Computed values

Crystal  Space group  Functional  Remark  Result
inverse spinel magnesium gallate  Imma, orthorhombic  Kwant, on bands from HSE06 with spin-orbit coupling  or more  tunnelling resistance at zero bias 5 log₁₀ of Ω cm²
monoclinic SrGa$_{4}$O$_{7}$  C2/c, monoclinic  Kwant, on bands from HSE06 with spin-orbit coupling  or more  tunnelling resistance at zero bias 5 log₁₀ of Ω cm²
HP3-silicon disulfide  -  Kwant, on bands from HSE06 with spin-orbit coupling  or more, for an indirect gap, without phonons  tunnelling resistance at zero bias 5 log₁₀ of Ω cm²
rhombohedral Rb$_{3}$CuSe$_{2}$  R-3c, rhombohedral  Kwant, on bands from HSE06 with spin-orbit coupling  -  tunnelling resistance at zero bias 4.55 log₁₀ of Ω cm²; tunnelling current at a reverse bias of 0.3 V -2.6 log₁₀ of A/cm²